Calculated properties

Compound & Symmetry & Functional & Formation energy referenced to the I$\bar{4}$ phases of Cd$_4$AsSe$_2$I and Mg$_4$AsSe$_2$I [meV per atom] \\
\hline
Mg2Cd2AsSe2I & P1 & HSE & -6.309 \\